{"formula": "rhombohedral BAlPSb", "sg": "R3m, no. 160", "xc": "PET-MAD-S 1.6 (machine-learned potential)", "formation energy per atom [eV per atom]": -0.17}
{"formula": "rhombohedral ordered GaP0.6As0.4", "sg": "R3m, no. 160", "xc": "DFT (r2SCAN)", "formation energy per atom [eV per atom]": -0.49}
{"formula": "InZnGa6", "sg": "P4/mmm", "xc": "BLYP", "remark": "doubtful: it includes the strain energy of another functional's geometry", "formation energy per atom [eV per atom]": 0.17}
{"formula": "Hf2Sn2SeS", "sg": "P4mm", "xc": "PET-OMAD-S (machine-learned potential)", "formation energy per atom [eV per atom]": -0.79}
{"formula": "Sc2MnNiAu8", "sg": "I4/mmm", "xc": "DFT (r2SCAN)", "formation energy per atom [eV per atom]": -0.46}
{"formula": "tetragonal WPd2", "sg": "I4/mmm, no. 139", "xc": "hybrid DFT (HSE06)", "remark": "doubtful: it includes the strain energy of another functional's geometry", "formation energy per atom [eV per atom]": 0.07}
{"formula": "tetragonal ordered Al0.5Ga0.5NbSb", "sg": "P-4m2, no. 115", "xc": "mBEEF", "formation energy per atom [eV per atom]": -0.32}
{"formula": "rhombohedral ordered Cd0.8Hg0.2Te", "sg": "R3m, no. 160", "xc": "rVV10", "remark": "doubtful: it includes the strain energy of another functional's geometry", "formation energy per atom [eV per atom]": -0.31}
{"formula": "tetragonal Rb2LiOCl", "sg": "P4/mmm, no. 123", "xc": "DFT (PBEsol)", "formation energy per atom [eV per atom]": -1.58}
{"formula": "CdI3", "sg": "C2", "xc": "AM05", "remark": "doubtful: it includes the strain energy of another functional's geometry", "formation energy per atom [eV per atom]": -0.53}
{"formula": "CsNaGe2H6", "sg": "Pm", "xc": "DFT (r2SCAN)", "formation energy per atom [eV per atom]": -0.12}
{"formula": "Cu3AuSn4Sb4", "sg": "P-43m", "xc": "DFT (PBEsol)", "formation energy per atom [eV per atom]": 0.02}
{"formula": "orthorhombic ordered AlP0.2Sb0.8", "sg": "Imm2, no. 44", "xc": "PBEsol+D3(BJ)", "remark": "doubtful: it includes the strain energy of another functional's geometry", "formation energy per atom [eV per atom]": -0.09}
{"formula": "half-Heusler ZrIrAs", "sg": "F-43m", "xc": "DFT (PBEsol)", "formation energy per atom [eV per atom]": -0.93}
{"formula": "rhombohedral ordered In0.8Ga0.2As0.8Sb0.2", "sg": "R3m, no. 160", "xc": "DFT (PBEsol)", "formation energy per atom [eV per atom]": -0.18}
{"formula": "VHfNbC3", "sg": "P-3m1", "xc": "PET-OMAD-S (machine-learned potential)", "formation energy per atom [eV per atom]": -0.70}